Calculated properties

Cr<sub>3</sub>O<sub>5</sub> (space group C2/c, monoclinic); r2SCAN+U; maximum local moment m<sub>max</sub> 2.24 μ_B; spontaneous magnetization 1.18 T; magnitude of the spin polarization at the Fermi level 100 %; E(lowest non-FM order) − E(FM) 15 meV per magnetic atom
calcium ferrite (space group P1, triclinic); DFT (r2SCAN); ρ 4.01 g/cm3; energy above the lowest-energy combination of other phases 82 meV per atom; cohesive energy per atom 5.33 eV/atom; vs measured: CaFe2O4 (Pnma): density 4.68 g/cm³
TiWN2 (space group Pc); DFT (r2SCAN); formation energy -1.2 eV/atom
Fe<sub>7</sub>V<sub>3</sub>O<sub>16</sub> (space group Cm, monoclinic); r2SCAN+U; shear modulus of elasticity 71 GPa; modulus of elasticity 186 GPa